When a free-standing (112) film of 8 cation layers cut from tetragonal (P42/nmc) Hf0.5Zr0.5O2 (indexed on a 3.6 × 3.6 × 5.2 Å cell, Hf and Zr in alternate planes, with 1 × (O replaced by 2 F) on each face per 37 Å² cell) is calculated with HSE06 on r2SCAN+rVV10 geometries (remark: not checked against measurements), the energy of the crystal that it was cut from relative to the bulk monoclinic (P21/c) phase is 124.8 meV per cation. We ran LDA on r2SCAN+rVV10 geometries on a Pca2_1 HfO2 (101) slab in vacuum (8 cation layers) (polar axis along c, 1×2 cell, F⁻ adsorption on the positive face and F-for-O substitution on the negative face, 1 of each per 73 Å² cell) (remark: not checked against measurements) and found that its energy of the crystal that it was cut from relative to the bulk monoclinic (P21/c) phase is 48.6 meV per cation and its vacuum level at the polarization's positive face minus that at its negative face is -1.38 eV. When a free-standing (101) film of 8 cation layers cut from polar orthorhombic (Pca21) ZrO2 (polar axis c, 1×2 cell, with 3 × (OH⁻ added on the positive face and H⁺ added on the negative face) per 74 Å² cell) is calculated with LDA on r2SCAN+rVV10 geometries (remark: not checked against measurements), the energy of the crystal that it was cut from relative to the bulk monoclinic (P21/c) phase is 40.1 meV per cation.